Calculated properties

Within transition-state theory on rev-vdW-DF2//r²SCAN+rVV10, the reaction [C11H19O2]* + MoO2Cl2 → Cl* + [C11H19O2]MoO2Cl* at a full inhibitor layer of 2,2,6,6-tetramethyl-3,5-heptanedione (enol) (bound by Hthd + OH* → C11H19O2* + H2O; 1.8 per nm²), less one molecule per cell, on amorphous Al$_2$O$_3$ with 7.2 OH/nm² (surface cell area 1.11 nm², p = 10 Pa) (remark: not checked against measurements; one patch of a glass that a learned potential made; the slab has a lower form; with estimated vibrations) is found to have a log10 of the first-order rate constant for reaction of the adsorbed species, in s⁻¹, at 400 °C of 2.5. Within DFT (PBEsol), Co (Fm-3m, no. 225) (remark: not checked against measurements) is found to have an area-normalised bulk conductance in the ballistic limit ([10-1] direction, 300 K) of 1.66 ×10¹⁵ S/m². Within ωB97M-V//ωB97X-D3(BJ), gaseous MoCpF (name: (cyclopentadienyl)fluoromolybdenum) is found to have a lowest-energy spin multiplicity of 3. Within transition-state theory on HSE06-D3(BJ)//r²SCAN+rVV10, the reaction O-H* + MoF6 → O-MoF5* + HF at a full inhibitor layer of ethanol (bound by EtOH + OH* → C2H5O* + H2O; 3.4 per nm²), less one molecule per cell, on amorphous SiO$_2$ with 4.1 OH/nm² (surface cell area 1.45 nm², p = 10 Pa) (remark: not checked against measurements; one patch of a glass that a learned potential made; the slab has a lower form; with estimated vibrations) is found to have an Arrhenius activation energy referenced to the adsorbed state at 400 °C of 0.60 eV, a log10 of the first-order rate constant for reaction of the adsorbed species, in s⁻¹, at 400 °C of 6.0, a log k$_b$ (base 10, backward reaction, s⁻¹) at 400 °C of 11.9 and a log10 of the reactive uptake coefficient at 400 °C of -7.6. Within CCSD(T)//ωB97X-D3(BJ), the gas-phase dissociative ionization e⁻ + SiMe(OMe)2 → SiMe(OMe)⁺ + OCH3 + 2 e⁻ (remark: not checked against measurements) is found to have a thermodynamic threshold energy at 0 K of 11.32 eV. An In atom (bonded to 6 O; 2.95 Å from the defect) at interstitial H (charge -1; as a hydroxyl; nearest metals Zn at 2.4 Å, In at 2.6 Å, In at 2.6 Å, In at 3.0 Å and In at 3.0 Å) in amorphous InGaZnO_x (In/Ga/Zn molar ratio 4/2/3) was studied in HSE06 on r²SCAN geometries (remark: such values missed their lab check, which had only other elements; a learned potential made the glass; it may ionize in a larger cell; metals trap two of the electrons, and in HSE06 such forms are almost never as stable as charge +1; includes a lasting rearrangement of the glass; the sign means little, as η is near 1), where its ¹¹⁵In quadrupole coupling C_Q (eQV_zz/h) equals 67 MHz. Within rev-vdW-DF2, BH_ads on nickel (111) (remark: this method missed its lab check) is found to have a formation energy relative to BH$_3$(g) and H$_2$(g) of -1.49 eV. Within RPBE-D3//r²SCAN+rVV10, clean In$_{0.5}$Ga$_{0.5}$As(110) with adsorbed HBr (coverage 0.69 per nm², reacted: split into Br (on In) and H (on As), 1 Br-H bond opened) (remark: the same calculation in r2SCAN+rVV10 missed its lab check; the alloy is an ordered stand-in; other products may be lower) is found to have an energy of reactive adsorption from the gas phase, negative for exothermic adsorption of -1.18 eV. Within PBE0-D3(BJ)//ωB97X-D3(BJ), the reaction AsF$_5$(g) + e⁻ → AsF$_4$⁺(g) + F(g) + 2e⁻ (remark: not checked against measurements) is found to have a thermodynamic threshold energy at 0 K of 13.64 eV. hcp-Ru STGB (10-12)[1-210] with Si solute (most favorable segregation site, 1 solute per 0.69 nm²) was studied in DFT (r2SCAN), where its smallest Si-Ru spacing around the Si solute equals 2.51 Å, its Bader charge on the Si solute atom equals 0.49 e and its volume of the Voronoi polyhedron around the Si solute equals 12.6 Å^3. the aqueous oxidation of the Si-Si bond of SiH-Si at a corner of a ten-atom cage cut from silicon and capped with H, as on a (111) face (a cluster model of silicon) by peracetic acid (3 extra explicit waters, c(etchant) = 1 mol/L, oxidation in one step) was studied in r²SCAN-D4/SMD//B3LYP-D4 (remark: this method missed its lab check), where its G(reactant complex) − G(separated reactants) at 25 °C equals 24.1 kJ mol⁻¹, its Gibbs energy of the transition state relative to the separated reactants (2 Si-O bonds form, Si-Si breaks, O-O breaks and H transfer, 25 °C) equals 77.2 kJ/mol and its Gibbs energy ΔG of the post-reactive complex relative to the reactants at infinite separation (25 °C) equals -425.0 kJ mol⁻¹. the gas-phase reaction Rh(Me-amd)(CO)2 + H2 → RhH(CO)2 + HMe-amd (Me-amd: N,N'-dimethylacetamidinato) was studied in transition-state theory on CCSD(T)//PBE0-D3(BJ) (remark: not checked against measurements; the saddle lies below the separated products; a lower saddle may have been missed; oxidative addition wasn't searched), where its log10(k$_{obs}$/s⁻¹) under pseudo-first-order conditions, 100 Pa co-reactant, 200 °C equals -5.3, its log10(k$_{obs}$/s⁻¹) under pseudo-first-order conditions, 100 Pa co-reactant, 300 °C equals -3.7 and its log10(k$_{obs}$/s⁻¹) under pseudo-first-order conditions, 100 Pa co-reactant, 400 °C equals -2.6. the aqueous [Fe(C$_2$H$_6$O$_7$P$_2$)(OH)(H$_2$O)$_3$] complex (octahedral, sextet, ligand bound by 2 phosphoryl O, protonated at alcohol O and phosphoryl O ×2; ligand, in any protonation state: 1-hydroxyethane-1,1-diphosphonate) was studied in ωB97M-V/SMD//B3LYP-D4 with no outer waters, where its lowest Wiberg bond order from Fe to the ligand's phosphoryl O equals 0.22, its highest Wiberg bond order from Fe to the ligand's phosphoryl O equals 0.35, its Fe-OH bond order (Wiberg) equals 0.63, its minimum iron–water Wiberg bond index equals 0.18 and its max Wiberg BO for Fe–aqua bonds equals 0.20. Within ωB97X-D3(BJ), gaseous SnCl2(NEtMe) (name: dichloro(ethylmethylamido)tin) is found to have a Hirshfeld charge of the tin atom of 0.32 e, a least positive chlorine partial atomic charge (Hirshfeld) of -0.30 e, a highest net charge on an individual chlorine atom from Hirshfeld population analysis of -0.28 e, a net Hirshfeld charge on the ethylmethylamide ligand of 0.26 e, a Sn Hirshfeld spin population of 0.01 and a minimum stockholder (Hirshfeld) spin population at an individual Cl atom of 0.00. Within PBEsol on r²SCAN+rVV10 geometries, a wurtzite AlN(0001) film sandwiched between Ti-terminated TiC(111) electrodes under short-circuit conditions (single-domain slab with 8 cation planes, TiC in the NaCl structure strained to fit it, atomically abrupt interfaces) (remark: the same calculation in r2SCAN+rVV10 missed its lab check; includes any change in the interface's bonding) is found to have a change in electron Schottky barrier height on polarization reversal (P away from minus toward the electrode) of -0.73 eV. Within HSE06 on r²SCAN geometries, an O atom (bonded to 3 In and 1 Ga; to 2 In and 1 Ga without the defect; 3.27 Å from the defect) at interstitial H (charge -1; as H on metal; nearest metals Ga at 1.5 Å, Zn at 2.7 Å, Ga at 2.8 Å, Ga at 3.0 Å and In at 3.0 Å) in low-density a-InGaZnO$_4$ (ρ = 5.24 g/cm³) (remark: such values missed their lab check; a learned potential made the glass; usually not the lowest form at this charge) is found to have a ¹⁷O quadrupolar coupling constant C_Q of 2.04 MHz. Within rev-vdW-DF2//r²SCAN+rVV10, AlN(0001) (initially 0.75 ML NH$_2$ + 0.25 ML NH$_3$ filling the Al top sites) with 9.0 F atoms per nm² in place of NH$_2$ (simulation cell with a 1.00 nm² cross-section parallel to the surface) (remark: the polar slab has an unscreened field) is found to have a ΔE$_{vac}$ vs. the unmodified surface (referenced to the potential deep in the slab) of 1.72 eV. Within r²SCAN+rVV10//rev-vdW-DF2, the SiH$_3$(ads) layer on HfSi(210) (Si-term., b < c < a) (1.07 nm² of surface per periodic cell) (remark: not checked against measurements; at best metastable in rev-vdW-DF2) is found to have an average formation energy per adsorbate at a coverage of 7.5 nm⁻², relative to gas-phase SiH$_4$ and H$_2$ of -0.54 eV and an average formation energy per adsorbate at a coverage of 9.4 nm⁻², relative to gas-phase SiH$_4$ and H$_2$ of -0.09 eV. Within CCSD(T)//ωB97X-D3(BJ), the gas-phase ion-pair formation e⁻ + Ta(OH)3 → Ta(OH)2⁺ + OH⁻ + e⁻ (remark: not checked against measurements; a ground state's spin is unsure) is found to have a thermodynamic threshold energy at 0 K of 10.57 eV. a Ga dangling bond back-bonded to three N atoms near the interface of SiO$_2$ on the polar faces of GaN (0.7 Å into the GaN from interface 1, the Ga face, (0001), of GaN against SiO2, total charge 0, reaction: Ga• + H2 → Ga-H + H) was studied in r²SCAN+rVV10 (remark: one path at one site in one model; the released atom ends up bonded, not free; the reactants have a lower arrangement; not checked against measurements), where its E$_a$ (forward) equals 0.67 eV and its energy of the final state relative to the initial state equals 0.06 eV. Within DFT (r2SCAN), an unsupported nanowire of diameter 0.87 nm with its axis along [0001], made of tungsten carbide WC (P-6m2, no. 187) (16 atoms/cell, cell formula W$_8$C$_8$, 300 K, I ∥ wire axis, site-projected within atomic spheres) (remark: magnetic here, unlike the bulk, perhaps spuriously) is found to have a ballistic conductance fraction at undercoordinated sites of 77.0 %. the ruthenium silicide Ru$_2$Si (Pnma, no. 62) (Ru excess of 0.2 at.%) was studied in RPBE + transition-state theory with r²SCAN vibrations (remark: the same calculation in r2SCAN missed its lab check on diffusion in compounds; a lower path may exist), where its E$_a$ of the net-transport (non-tracer) diffusivity of Ru along a at 300 °C equals 3.38 eV, its log10 D_Ru (cm²/s) at 100 °C, ∥ a, net transport, not tracer equals -45.5, its log10 D_Ru (cm²/s) at 300 °C, ∥ a, net transport, not tracer equals -29.6 and its log10 D_Ru (cm²/s) at 400 °C, ∥ a, net transport, not tracer equals -25.2. Within B2GP-PLYP-D3(BJ)//ωB97X-D3(BJ), the gas-phase dissociative ionization e⁻ + SnMe3(OiPr) → SnMe2(OiPr)⁺ + CH3 + 2 e⁻ (remark: not checked against measurements) is found to have a thermodynamic threshold energy at 0 K of 9.22 eV. Within PBEsol ΔSCF on r²SCAN+rVV10 geometries, a surface Ta atom (bonded to 5 N, and to O of the adsorbate; 0.6 Å below the adsorbate-free surface's top heavy atom) beside reacted acetic acid (split into C2H3O (on Ta) and OH (on Ta)) on uncovered, distorted (100) face of TaN in its cubic phase (coverage 0.65 × 10¹⁴ cm⁻²) (remark: its lab check passed, but had no case like this; the thin slab distorts; the surface is metastable, as it has a lower form; the slab is probably too thin, so it may be 0.4 eV off; its calibration, in a metal, may not carry over; other products may be lower) is found to have a Ta 4f7/2 core-level binding energy relative to E$_F$ (calibrated against one experimental peak) of 23.71 eV. Within r²SCAN+rVV10 on rescaled rev-vdW-DF2 geometries, Co/Si-terminated CoSi(100) with one Si atom 3.0 Å below the surface replaced by Ge (remark: the same calculation in rev-vdW-DF2 missed its lab check on pure metals; the slab may have a lower magnetic state) is found to have an energy of segregation from the corresponding site 4.4 Å deep to this site (negative if favorable) of -0.03 eV. Within harmonic transition-state theory on RPBE//rev-vdW-DF2, *CH$_3$CH(CH$_3$)OH → *CH$_3$C(CH$_3$)OH + *H over Rh(111) is found to have a log₁₀ of the forward rate constant k$_f$ (s⁻¹) at 200 °C of 2.2, a log₁₀ of the forward rate constant k$_f$ (s⁻¹) at 300 °C of 4.1, a log₁₀ of the forward rate constant k$_f$ (s⁻¹) at 400 °C of 5.4, a common logarithm of the rate constant of the back reaction in s⁻¹ per site, at 300 °C and unit coverages of 6.6 and a log10 of the probability of reaction per surface impingement from the gas at 300 °C of -13.4. the reaction Ir(acac)3* → Ir(CH3C(O)CHC(CH2)O)(acac)2* + H* on Si-terminated IrSi(011) (axes b < a < c) (acac: acetylacetonate) was studied in rev-vdW-DF2 (remark: this method puts whole depositions too far uphill), where its reaction energy with each species adsorbed separately equals -1.39 eV. Within DD-PBE0 on HSE06 geometries, a vacant Si site complexed with a F interstitial (Vac$_{Si}$–F$_{i}$) in 4H-SiC (4H polytype, charge 0, spin 3/2, on the hexagonal site of Si, about Cs symmetry, nucleus: Si with 4 C at 1.84 to 1.89 Å, 1.84 Å from the atom with the most spin, mean of 5 alike) (remark: a state with opposed spins is lower; not HSE06's ground state; the isotropic part lacks core polarization) is found to have a ²⁹Si Fermi contact term of 10.5 MHz and an anisotropic HF interaction constant b for ²⁹Si (defined by A∥ = a + 2b) of 0.12 MHz. Gd-substituted AlN in the layered hexagonal phase, kept flat, with Gd at 33.3% cation-site occupancy (in-plane cell vectors of the wurtzite phase's (0001) plane scaled by 0% biaxial strain, one special quasi-random Al$_{32}$Gd$_{16}$N$_{48}$ cell) was studied in DFT (PBEsol) (remark: not checked against measurements), where its cell parameter a equals 3.354 Å and its unit-cell dimension along the c axis equals 5.010 Å. the aqueous cleavage of the Si-N bond of Si(OH)3-N(SiH3)2 (a cluster model of silicon nitride) by HF with acetic acid (3 further explicit waters, etchant at 1 mol/L, its parts already together, associative path) was studied in ωB97M-V/SMD//B3LYP-D4 (remark: this method missed its lab check; ωB97M-V's Si-N barriers are far below those from measured etch rates), where its Gibbs free energy of activation ΔG‡ at 25 °C for the greatest climb from the reactants or any previously reached minimum equals 63.4 kJ mol⁻¹ and its log10 of the per-bond transition state theory rate in s⁻¹ at 25 °C with 1 M preformed etchant complex equals 1.7. Hf$_{0.5}$Zr$_{0.5}$O$_2$ (polar orthorhombic, Pca2_1) co-doped with Al on 6.25% and Ge on 3.12% of cation sites, with charge-compensating vacancies on 1.56% of the O sublattice (fully relaxed, one Zr$_{15}$Hf$_{14}$Al$_2$GeO$_{63}$ SQS, uniform shift-across (SA) switching path through Pbcm, O passing through the cation planes) was studied in DFT-LDA (remark: not checked against measurements), where its activation barrier for ferroelectric switching equals 152.6 meV per formula unit, its energy offset of the reversed-polarization state from the starting state, without dopant migration equals 15.2 meV per formula unit and its P$_s$ = ΔP/2 along the c axis equals 76.9 μC/cm². Within LAK on r²SCAN geometries, an H atom (neighbours Zn at 1.69 Å (which has 3 O), In at 1.95 Å (4 O); nearest O at 2.52 and 2.68 Å) at an O vacancy holding one H (charge +1; as H on metal; the missing O was bonded to 2 In and 2 Zn; nearest metals Zn at 2.2 Å, In at 2.2 Å, Zn at 2.6 Å, Zn at 2.6 Å and In at 2.7 Å) in amorphous InGaZnO_x (In/Ga/Zn molar ratio 5/1/6) (remark: such values missed their lab check, which had only other elements; a learned potential made the glass) is found to have a ²H QCC (C_Q) of 0.041 MHz and a quadrupolar asymmetry of 0.77.